First-principles data

pre-reaction complex of the gas-phase ligand exchange NbF5 + SiH2Cl2 → NbHF4 + SiHCl2F, singlet state / PBE0-D3(BJ)//ωB97X-D3(BJ) (remark: not checked against measurements) / H(298 K) − ΣH(free reactants, 298 K) -19.5 kJ mol⁻¹